* Si(100)-(2×1), with one OH and one H on each dimer, and every OH on the same side of the row, band of the symmetric C-H stretch of CH3 bonded to C (3 modes per cell) at the reacting site after the step O-H* + Hf(NEtMe)4 → O-Hf(NEtMe)3* + HNEtMe, 1.2 nm² cell: r²SCAN+rVV10 (remark: the product may have lower forms) harmonic wavenumber of the band's lowest mode 3012 cm-1, harmonic wavenumber of the band's highest mode 3018 cm-1
* α-cristobalite SiO2(101) surface with 4.9 NH2/nm², band of the rock of CH3 bonded to Si (the highest in wavenumber of 3 such; 3 modes per cell) at the reacting site after the step N-H* + SiMe3(NMe2) → N-SiMe3* + HNMe2, A_cell = 1.6 nm²: r²SCAN+rVV10 (remark: such values missed their lab check in r2SCAN+rVV10; one of several forms of this termination; the product may have lower forms) harmonic wavenumber of the band's lowest mode 848 cm-1, harmonic wavenumber of the band's highest mode 882 cm-1